{"formula": "F1 Mn1 Ra1 Sb1", "sg": "No. 129", "case": "(100) slab, d_slab = 6.7 Å", "xc": "PBEsol", "remark": "not the ground state", "work function [eV]": 2.5}
{"formula": "Sc5PdNi4", "sg": "P4/mmm", "case": "(110) surface, 4.5 Å film", "xc": "r2SCAN", "work function [eV]": 3.3}
{"formula": "Bi1 Sb1 Se1 Te2", "case": "Br atom occupying a Te lattice site (Br_{Te}) (next to 3 Bi) in a sheet, 25% Br substitution", "xc": "r²SCAN+rVV10", "remark": "doubtful", "work function [eV]": 4.1}
{"formula": "Ag1 Sr2", "case": "slab cut parallel to the (101) plane, thickness ≈ 10 Å, La substituted for the outermost Sr", "xc": "r2SCAN", "work function [eV]": 2.7}
{"formula": "ScNbRuRh", "sg": "F-43m", "case": "(110) surface, 8.9 Å film", "xc": "PBEsol", "work function [eV]": 4.2}
{"formula": "Mo1 Si2 W1", "sg": "No. 99", "case": "(110) slab, d_slab = 8.9 Å", "xc": "r2SCAN", "work function [eV]": 4.5}
{"formula": "Ge4 Ir1 Pt1", "sg": "No. 141", "case": "(110) slab, d_slab = 8.4 Å", "xc": "r2SCAN", "work function [eV]": 4.9}
{"formula": "Pt2 S1 Se3", "case": "Sb atom occupying a Se lattice site (Sb_{Se}) (site 5 of 6) in a sheet, 16.7% Sb substitution", "xc": "r2SCAN", "remark": "doubtful", "work function [eV]": 5.9}
{"formula": "Mg2 Rh1 Sr1", "sg": "No. 160", "case": "(11-20) slab, d_slab = 11.5 Å", "xc": "LDA", "work function [eV]": 3.3}
{"formula": "Ga2 Se1 Y2", "sg": "No. 166", "case": "(11-20) slab, d_slab = 8.2 Å", "xc": "HSE06", "work function [eV]": 3.7}
{"formula": "Al1 Ir1 Mg1 Rh1", "sg": "No. 216", "case": "(110) slab, d_slab = 6.4 Å", "xc": "HSE12s", "work function [eV]": 4.5}
{"formula": "Cu2 Ge3 O8", "sg": "No. 12", "case": "(100) slab, d_slab = 14.4 Å", "xc": "PBEsol", "remark": "not the ground state", "work function [eV]": 6.1}
{"formula": "Cu1 Pt1 Ta1 Zn1", "sg": "No. 216", "case": "(110) slab, d_slab = 8.7 Å", "xc": "AM05", "work function [eV]": 4.4}
{"formula": "As2 Co4 Hf1", "sg": "No. 136", "case": "(100) slab, d_slab = 7.0 Å", "xc": "PBEsol", "work function [eV]": 4.8}
{"formula": "Si2 Ta2 Ti1", "sg": "No. 127", "case": "(100) slab, d_slab = 13.2 Å", "xc": "BEEF-vdW", "work function [eV]": 4.5}
{"formula": "Ba1 Fe1 O6 Os1", "sg": "No. 149", "case": "(11-20) slab, d_slab = 7.6 Å", "xc": "vdW-DF-C09", "work function [eV]": 4.9}
{"formula": "Cu4 Si2 Y3", "sg": "No. 12", "case": "(001) slab, d_slab = 7.7 Å", "xc": "r2SCAN", "work function [eV]": 3.6}
{"formula": "AlB2-type chromium diboride", "case": "(10-11) slab, d_slab = 3.9 Å", "xc": "r2SCAN", "work function [eV]": 5.2, "experiment": "CrB2 (hexagonal, P6/mmm): work function 3.4 eV"}
{"formula": "Ti2O3", "case": "(11-20) film, about 8 Å thick", "xc": "v2-sregTM", "work function [eV]": 3.8}
{"formula": "Au1 Pd3 Sb8", "sg": "No. 148", "case": "(0001) slab, d_slab = 3.8 Å", "xc": "r2SCAN", "work function [eV]": 4.3}
{"formula": "Ag7 Pt3", "case": "slab cut parallel to the (110) plane, thickness ≈ 9 Å, indexed as {111} in the underlying cubic cell, Hg substituted for the outermost Ag", "xc": "PBEsol", "work function [eV]": 4.7}
{"formula": "half-Heusler ErAuSn", "sg": "F-43m", "case": "(110) surface, 4.7 Å film", "xc": "v2-sregTM", "work function [eV]": 3.6}
{"formula": "LaSnSe", "sg": "P4/nmm", "case": "(100) surface, 12.5 Å film", "xc": "r2SCAN", "work function [eV]": 3.9}
{"formula": "Ge5Si3C2", "sg": "Imm2", "case": "(100) surface, 7.2 Å film", "xc": "rev-vdW-DF2", "work function [eV]": 4.7}